Simulation summary

* La₃GaO (C2/m, no. 12), neutral La monovacancy (15-fold site), 30 atoms per supercell, pure elements as reference: r²SCAN+D3(BJ)-ATM (remark: doubtful: it includes the strain energy of another functional's geometry) formation energy 2.51 eV
* Mg2Pd9In (P4/mmm), neutral Mg-on-Pd antisite (site 3 of 4), 24-atom cell, from the pure elements: r²SCAN-L (remark: doubtful: it includes the strain energy of another functional's geometry) formation energy -0.86 eV
* HfZr₂S₄Se₂ (P3̄m1, no. 164), neutral antisite Se on the S sublattice (next to 3 Zr), 36 atoms per supercell, pure elements as reference: rev-vdW-DF2 (remark: doubtful: it includes the strain energy of another functional's geometry) formation energy 0.62 eV
* CaY2HfP4 (P2/m), neutral Ca vacancy, 32-atom cell, from the pure elements: DFT (r2SCAN) formation energy 5.56 eV
* Pd5SnSe (P4/mmm), neutral Pd vacancy (12-fold site), 28-atom cell, from the pure elements: r²SCAN+rVV10 (remark: doubtful: it includes the strain energy of another functional's geometry) formation energy 1.13 eV
* Mg₃Ni₄P₄ (C2/m, no. 12), neutral B interstitial defect, 33 atoms per supercell, pure elements as reference: hybrid DFT (HSE06) (remark: doubtful: it includes the strain energy of another functional's geometry) formation energy 1.62 eV
* Cu6SnO8 (Fm-3m), neutral Sn interstitial, 30-atom cell, from the pure elements: r²SCAN+SOC (remark: doubtful: it includes the strain energy of another functional's geometry) formation energy 1.20 eV
* LaIr₂Ga₂ (P4/nmm, no. 129), neutral antisite Ir on the La sublattice, 30 atoms per supercell, pure elements as reference: optPBE-vdW (remark: doubtful: it includes the strain energy of another functional's geometry) formation energy 4.90 eV
* Mg3HgS4 (Cmmm), neutral S-on-Hg antisite, 32-atom cell, from the pure elements: optB88-vdW (remark: doubtful: it includes the strain energy of another functional's geometry) formation energy 1.36 eV
* VTa₂NbC₄ (R3m, no. 160), neutral Nb monovacancy, 32 atoms per supercell, pure elements as reference: AM05 (remark: doubtful: it includes the strain energy of another functional's geometry) formation energy 5.20 eV
* Mn₃Se₄Te₂ (P3m1, no. 156), neutral Se monovacancy (site 1 of 4), 36 atoms per supercell, pure elements as reference: rVV10 formation energy 1.36 eV
* Mg₄Pt₅Sn₆ (Cm, no. 8), neutral Pt monovacancy (site 1 of 5), 45 atoms per supercell, pure elements as reference: DFT (PBEsol) formation energy 2.09 eV
* Ba₃AlSn₂O₉ (P3̄m1, no. 164), neutral H interstitial defect, 30 atoms per supercell, pure elements as reference: DFT (r2SCAN) formation energy -1.70 eV
* SnSiGe₂ (Pmc2₁, no. 26), neutral antisite Si on the Ge sublattice (site 2 of 2), 32 atoms per supercell, pure elements as reference: SevenNet-0 (machine-learned potential) formation energy 0.15 eV
* SrLaIr (P3m1, no. 156), neutral antisite La on the Ir sublattice, 27 atoms per supercell, pure elements as reference: PET-MAD-S 1.6 (machine-learned potential) formation energy 1.58 eV
* Ga₄Al₂P₃As₃ (Pm, no. 6), neutral native P interstitial, 24 atoms per supercell, pure elements as reference: SOGGA11 (remark: doubtful: it includes the strain energy of another functional's geometry) formation energy 2.91 eV
* TaV2Mn3 (P4/mmm), neutral Mn-on-V antisite, 24-atom cell, from the pure elements: r²SCAN+rVV10 (remark: doubtful: the cells may be in different spin or electronic states, so their differences needn't come from the stated change) formation energy 0.96 eV
* Hf3Zr3NbN8 (R-3m), neutral Hf interstitial, 30-atom cell, from the pure elements: hybrid DFT (HSE06) (remark: doubtful: it includes the strain energy of another functional's geometry) formation energy -3.19 eV
* La₂Ir₄Sn₃Ge (P4̄m2, no. 115), neutral Sn monovacancy (4-fold site), 30 atoms per supercell, pure elements as reference: MACE-MPA-0 (machine-learned potential) formation energy 0.54 eV
* Ti₃Ir₂Si₃ (Cmcm, no. 63), neutral Si monovacancy (next to 2 Ir and 7 Ti), 48 atoms per supercell, pure elements as reference: PET-OMat-S (machine-learned potential) formation energy 3.79 eV
* Pb₂Sn₈Se₅Te₅ (P1, no. 1), neutral Pb monovacancy (next to 5 Se and 1 Te), 40 atoms per supercell, pure elements as reference: r²SCAN+rVV10 (remark: doubtful: it includes the strain energy of another functional's geometry) formation energy 1.20 eV
* Ru₆Pt (C2/m, no. 12), neutral H interstitial defect, 35-atom simulation cell, Ru-rich chemical potentials: DFT (PBEsol) formation energy -0.01 eV
* FeCoPtNi₅ (P4/mmm, no. 123), neutral Ni monovacancy (next to 4 Fe and 8 Ni), 32 atoms per supercell, pure elements as reference: N12 (remark: doubtful: it includes the strain energy of another functional's geometry) formation energy 1.79 eV
* In₄NP₃ (Pmm2, no. 25), neutral antisite P on the In sublattice (next to 1 N), 32 atoms per supercell, pure elements as reference: r²SCAN+D3(BJ) formation energy 1.79 eV